TaRuSb (F-43m) by PBEsol => incompressibility 195 GPa
MgNaSb (P4/nmm) by PBEsol => incompressibility 29 GPa
Zn<sub>2</sub>Li<sub>2</sub>AsP (P-4m2) by PBEsol => incompressibility 65 GPa
Pb<sub>2</sub>TeSe (P4/mmm) by PBEsol => incompressibility 49 GPa